Computed values

## Zn5S4Se (space group #160)
LAK results
remark: doubtful: it includes the strain energy of another functional's geometry
formation enthalpy: -1.1 eV per atom

## LaBiAl2O6 (space group P4/nbm)
GGA-PBE results
remark: doubtful: it includes the strain energy of another functional's geometry
formation enthalpy: -2.6 eV per atom

## NbSiC2 (space group #156), ordered, space group P3m1, 38% unlike pairs
GGA-PBE results
remark: doubtful: it includes the strain energy of another functional's geometry
formation enthalpy: 0.1 eV per atom

## Ag2PtNi (space group P3m1)
PW91 results
remark: doubtful: it includes the strain energy of another functional's geometry
formation enthalpy: 0.1 eV per atom

## NbScPb2O6 (space group #25)
MACE-MPA-0 (machine-learned potential) results
remark: doubtful: it includes the strain energy of another functional's geometry
formation enthalpy: -2.4 eV per atom

## ZnHgMg2O4 (space group #38)
MACE-MPA-0 (machine-learned potential) results
formation enthalpy: -1.8 eV per atom

## Cu4Sn2SiGeO12 (space group R3)
GGA-PBE results
formation enthalpy: -1.2 eV per atom

## HfVCN (space group #123)
SevenNet-l3i5 (machine-learned potential) results
formation enthalpy: -0.9 eV per atom

## ReWS3Te (space group #156)
GGA-PBEsol results
remark: doubtful: it includes the strain energy of another functional's geometry
formation enthalpy: -0.4 eV per atom

## Ta2Li16N8O (space group #148)
PW91 results
remark: doubtful: it includes the strain energy of another functional's geometry
formation enthalpy: -0.9 eV per atom

## Ru3LaGeSi (space group #188)
SevenNet-l3i5 (machine-learned potential) results
remark: doubtful
formation enthalpy: -0.6 eV per atom

## WTaGe2 (space group #166)
r²SCAN results
remark: doubtful: it includes the strain energy of another functional's geometry
formation enthalpy: 0.5 eV per atom

## Co3BeO4 (space group #121)
WC results
remark: not the ground state
formation enthalpy: -1.2 eV per atom

## P2TaNbO8 (space group #6)
GGA-PBEsol results
formation enthalpy: -2.0 eV per atom

## Ag4NbHfSc2 (space group #25)
GGA-PBE results
remark: doubtful: it includes the strain energy of another functional's geometry
formation enthalpy: 0.0 eV per atom

## ZnMgO2 (space group #122)
PBE+D3(BJ) results
formation enthalpy: -2.1 eV per atom

## Sn4S3Se5 (space group #156)
PBE+D3(BJ) results
formation enthalpy: -0.2 eV per atom

## NbW3S7Se (space group Pm)
GGA-PBEsol results
remark: doubtful: it includes the strain energy of another functional's geometry
formation enthalpy: -0.9 eV per atom

## B2NP (space group P3m1)
r²SCAN results
formation enthalpy: -0.3 eV per atom

## HgPbTe2 (space group #160)
PBE+D3(BJ) results
formation enthalpy: 0.0 eV per atom

## TaMoS4 (space group Pm)
PBE+D3(BJ) results
formation enthalpy: -1.1 eV per atom

## SnAuCu2 (space group #225)
SevenNet-l3i5 (machine-learned potential) results
formation enthalpy: 0.0 eV per atom

## In2Pb3O5F2 (space group #139)
SevenNet-l3i5 (machine-learned potential) results
formation enthalpy: -1.5 eV per atom

## HfZrBr8 (space group P2)
PBE+D3(BJ) results
formation enthalpy: -1.6 eV per atom

## GaSc3N4 (space group #69)
r²SCAN results
formation enthalpy: -1.6 eV per atom

## Ga2In2P3As (space group #6)
r2SCAN+D3(BJ) results
remark: doubtful: it includes the strain energy of another functional's geometry
formation enthalpy: -0.4 eV per atom

## SnSe2O6 (space group Pa-3)
GGA-PBEsol results
formation enthalpy: -1.1 eV per atom

## Pb2Cs2Cl5Br (space group #65)
PW91 results
remark: doubtful: it includes the strain energy of another functional's geometry
formation enthalpy: -1.5 eV per atom

## GeBiSbTe4, sheet
MACE-MPA-0 (machine-learned potential) results
formation enthalpy: -0.2 eV per atom

## ZrSi4C5 (space group #160)
SevenNet-l3i5 (machine-learned potential) results
formation enthalpy: -0.1 eV per atom

## Ta2CaSrO6 (space group #121)
r²SCAN results
remark: doubtful: it includes the strain energy of another functional's geometry
formation enthalpy: -3.1 eV per atom

## Nb2TaCaO6 (space group #38)
LDA results
formation enthalpy: -2.7 eV per atom